Computed values

When the (10-10) surface of HfZr (R-3m) (5.5 Å film) is calculated with DFT (PBE), the mean density of states in a window of roughly ±0.2 eV centred on EF is 1.413 states/eV per atom.
We ran DFT (PBE) on a (100) thin film of Ni2GeSi (~9 Å thick, outermost Ge replaced by V) and found that its mean density of states in a window of roughly ±0.2 eV centred on EF is 0.701 states/eV per atom, its DOS spin polarization near EF is 49.93 % and its maximum site-projected spin moment is 1.899 μ_B.
When the (010) facet of PtNiSi2 (Pmc2_1) (film 11.7 angstroms in thickness) is calculated with DFT-LDA, the mean density of states in a window of roughly ±0.2 eV centred on EF is 0.479 states/eV per atom.
We ran DFT (PBE) on the (110) facet of CrFeNiCu (P4mm) (film 3.4 angstroms in thickness) and found that its mean density of states in a window of roughly ±0.2 eV centred on EF is 1.103 states/eV per atom, its DOS spin polarization near EF is -47.40 % and its maximum site-projected spin moment is 2.798 μ_B.
We ran DFT (PBE) on the (101) facet of copper monoxide (CuO) (P4_2/mmc) (film 12.8 angstroms in thickness) and found that its mean density of states in a window of roughly ±0.2 eV centred on EF is 0.613 states/eV per atom.
When a (001) thin film of TiNiSi2 (thickness ≈ 10 Å, indices referred to the ordered cell) is calculated with r2SCAN meta-GGA, the mean density of states in a window of roughly ±0.2 eV centred on EF is 0.569 states/eV per atom.
We ran r2SCAN meta-GGA on MnFeP2 (Pmn2_1) and found that its mean density of states in a window of roughly ±0.2 eV centred on EF is 0.608 states/eV per atom, its DOS spin polarization near EF is -55.10 % and its maximum site-projected spin moment is 1.123 μ_B.
We ran WC on the (010) facet of AuCuSn2 (Pnnm) (film 3.6 angstroms in thickness) and found that its mean density of states in a window of roughly ±0.2 eV centred on EF is 0.510 states/eV per atom.